Simulation summary

Formula	Symmetry	System	Theory	Remark	Result
B2LaLiO6Rb2	P21/c, No. 14	(10-2) surface, top layer Li, then O, from the bulk band edges	r²SCAN	-	IP 4.81 eV
MgO	Fm-3m	Na on Mg's site next to Ti on Mg's site	HSE	-	E_bind for Fermi level at the valence band maximum (isolated defects minus complex) 0.67 eV; E_bind for Fermi level in the middle of the gap (isolated defects minus complex) 0.76 eV; E_bind for Fermi level at the conduction band minimum (isolated defects minus complex) 0.09 eV; E_bind for neutral defects (isolated defects minus complex) 5.19 eV
Bi3InSe8Sn2	C2/m, No. 12	(20-1) surface, top layer half a plane of Bi, then Sn	r²SCAN+rVV10	-	surface formation energy 0.37 J/m²
TaZn2	P63/mmc, No. 194	(10-10) surface, top layer 2 Zn, then 2 Zn and Ta2Zn	r²SCAN	-	work function 4.35 eV
ordered MgSiAs0.5P1.5	C2, No. 5	(100) surface, top layer half a plane of AsP, then MgSi, from the bulk band edges	r²SCAN	-	IP 5.79 eV
Sc3As2	Pnma	(001) surface, ending in half a plane of As over Sc, Sc, As, Sc, Sc, As, Sc, Sc, 2 As, Sc and Sc	r²SCAN	-	surface formation energy 1.11 J/m²
LiNbO3-type zinc metagermanate	-	Zn-site Li (Li_Zn), in the growth environment that most promotes this defect	r²SCAN with HSE06 band edges	further charges may be stable	energy of defect formation with the Fermi level at the gap centre 0.81 eV
Mg3WO6	R-3	Cl on O's site, site 18f at 0.02 0.2 0.4	r²SCAN with HSE06 band edges	further charges may be stable	(0/+1) CTL above the VBM 3.64 eV; (0/+1) CTL below the CBM 1.17 eV
Ba4Sb4Ti	P42/nmc, No. 137	Sb-site Sn (Sn_Sb)	r²SCAN+rVV10 with HSE06 band edges	-	emission FWHM at 300 K for hole capture in charge state -1 0.23 eV
AgBaSb	P63/mmc, No. 194	(10-11) surface, top layer half a plane of Ba, then Ag	r²SCAN+rVV10	-	outward relaxation of surface Ba atoms relative to the slab center -0.34 Å
CuC2N3	Cmcm	(100) surface, ending in CuC2N3 over CuC2N3, from the bulk band edges	HSE	-	IP 6.51 eV
monoclinic HfO2	P21/c	Al on Hf's site next to Y on Hf's site	r²SCAN	the host may rearrange around Al_Hf–Y_Hf(0)	metastable (-1/0) CTL above the VBM 0.62 eV
hexagonal boron nitride	-	N antisite on the B site (N_B)	r²SCAN+rVV10 with HSE06 band edges	further charges may be stable; The perfect crystal gains by a distortion that a defect or a carrier set off in another calculation, so it is probably unstable at 0 K, and these numbers are for the undistorted form	zero-phonon transition energy for electron capture by the q = +1 defect 3.01 eV; lattice relaxation energy for electron capture by the +1 charge state 0.99 eV; average vibrational quantum for electron capture by a centre of charge +1 78 meV; lower-bound Huang-Rhys factor for capture of an electron by the defect with charge +1 12.6; classical nonradiative multiphonon (NMP) barrier for electron capture in charge state +1 1.03 eV; PL band maximum ħω_max for radiative capture of a CBM electron in charge state +1 2.02 eV
CoF6MgZn	P-31c, No. 163	(10-10) surface, top layer ZnCoF4, then Mg2F4	r²SCAN+U	-	Co magnetic moment (topmost sites, within atomic spheres) 2.52 μB
Co8Pd	I4/mmm	(110) surface, ending in Co2Pd over 3 Co	r²SCAN	-	work function 4.55 eV
Hg2ZnTe3	Cc	Li on Zn's site, in the growth that favours it most	r²SCAN+rVV10 with HSE06 band edges	-	energy of defect formation with the Fermi level at the gap centre 0.28 eV
CaCl2·6H2O	P321	(10-11) surface, ending in H over O (out of HO2), H and Cl, from the bulk band edges	r²SCAN+rVV10	-	IP 7.38 eV
Heusler Co2FeSi	-	(110) surface, top layer Co2FeSi, then Co2FeSi	r²SCAN	-	Co magnetic moment (topmost sites, within atomic spheres) 1.48 μB; Fe magnetic moment (topmost sites, within atomic spheres) 3.16 μB
ordered AgAlTe0.5S1.5	C2, No. 5	(001) surface, top layer S, then Al and, on the other side, top layer Ag, then Te	r²SCAN	-	mean surface energy γ 0.38 J/m²; mean tensile surface stress averaged over in-plane directions 0.2 N/m
Ra2B5O9I	Pnn2	I vacancy, site 2b at 0 0.5 -0.13	r²SCAN with HSE06 band edges	-	no. of unpaired e⁻ (charge +1) 0.00; no. of unpaired e⁻ (charge 0) 1; no. of unpaired e⁻ (charge -1) 0.00
4H-SiC	P63mc	Be on Si's site next to interstitial F	HSE	the host may rearrange around Be_Si–F_i(+1); Be_Si–F_i can rearrange into a lower defect; shallow levels aren't counted	q_max (most positive stable charge) 1 e
TiTa3B4	Pmm2	(100) surface, ending in Ta2B2 over TiTaB2	r²SCAN	-	work function 3.66 eV
Bi2CuS5Sn	Cmc21, No. 36	(100) surface, top layer Bi2CuS5Sn, then Bi2CuS5Sn	r²SCAN	-	work function 4.88 eV
SrScTbS4	Pnma, No. 62	substitutionally disordered alloy	r²SCAN	-	average volume per atom 23.2 Å^3/atom
M-yttrium orthotantalate	-	Ta vacancy (V_Ta)	r²SCAN with HSE06 band edges	further charges may be stable	zero-phonon transition energy for electron capture by the q = -1 defect 3.08 eV; lattice relaxation energy for electron capture by the -1 charge state 1.22 eV; PL band maximum ħω_max for radiative capture of a CBM electron in charge state -1 1.87 eV; full width at half maximum of the emission band at 300 K for electron capture at charge -1 0.85 eV
TiSn3O8	Immm	(001) surface, ending in 2 O over TiSn3O4	r²SCAN	-	outward relaxation of surface O atoms relative to the slab center 0.00 Å
delafossite copper aluminum dioxide	R-3m, No. 166	O-site C (C_O), in the growth environment that most promotes this defect	r²SCAN with HSE06 band edges	-	energy of formation for net charge +1 with the electron chemical potential at the VBM 7.26 eV; energy of formation for net charge 0 with the electron chemical potential at the VBM 7.13 eV; energy of formation for net charge -1 with the electron chemical potential at the VBM 8.97 eV; energy of formation for net charge -2 with the electron chemical potential at the VBM 11.61 eV
Ruddlesden-Popper Sr2TiO4	I4/mmm	(110) surface, ending in half a plane of O over Sr2TiO2	r²SCAN	-	mean of the two principal surface stresses (tension positive) 0.5 N/m
orthorhombic strontium zirconium trioxide	Pnma, No. 62	V_Sr migration, ion charge: 2, path: the easiest	r²SCAN on a learned potential's paths	-	diffusion energy barrier 3.31 eV
Ta3W	Cmcm, No. 63	(110) surface, top layer 2 Ta, then TaW	r²SCAN	-	surface formation energy 3.10 J/m²
Se2TeZn3	Cc, No. 9	Zn vacancy (V_Zn), 4a (0.02, 0.24, 0.5), allowed μi giving the lowest defect ΔHf	r²SCAN+rVV10 with HSE06 band edges	-	energy of defect formation with the Fermi level at the gap centre 0.98 eV
P4ON6	Pnnm	N vacancy, site 8h at 0.18 0.88 0.3	r²SCAN with HSE06 band edges	further charges may be stable	no. of unpaired e⁻ (charge +1) 0.00; no. of unpaired e⁻ (charge 0) 1; no. of unpaired e⁻ (charge -1) 0.00; no. of unpaired e⁻ (charge -2) 1; no. of unpaired e⁻ (charge -3) 0.00